Formula; Symmetry; System; Method; Remark; Surface energy σ [J/m2]
Hf₆PdGa₂; P-62m; (10-10) surface, d_slab = 20.2 Å; GGA-PBEsol; -; 2.12
alpha-Gd₂S₃; -; (001) surface, d_slab = 7.5 Å; HSE; doubtful: it includes the strain energy of another functional's geometry; 0.73
CsLiCdTe₂; I-4m2; (100) surface, d_slab = 6.9 Å; GGA-PBEsol; -; 0.43
W₂Mo; Cmcm; (001) surface, d_slab = 6.7 Å; GGA-PBEsol; -; 3.51
Ir₂Si; Pnma; (100) surface, d_slab = 13.1 Å; HSEsol; doubtful: it includes the strain energy of another functional's geometry; 2.98
Co₅NiGa₆; Cmmm; (010) surface, d_slab = 6.0 Å; PET-OMat-S (machine-learned potential); -; 1.27
ZrPt₂Si₂; P4/nmm; (100) surface, d_slab = 5.8 Å; HSE; doubtful: it includes the strain energy of another functional's geometry; 1.95
Ti₃W₂Zn; P4/mmm; (110) surface, d_slab = 4.5 Å; HSEsol; doubtful: it includes the strain energy of another functional's geometry; 2.60